Calculated properties

| formula | symmetry | system | method | remark | computed electronic band gap [eV] |
|---|---|---|---|---|---|
| Mn₂Ta₂O₇ | C2/m, monoclinic | (110) surface plane, film 10.5 angstroms in thickness | HSE06 | not the ground state | 4.1 |
| VPd₂Au | R3m, rhombohedral | (112̄0) surface plane, film 4.1 angstroms in thickness | PBEsol | - | 0.0 |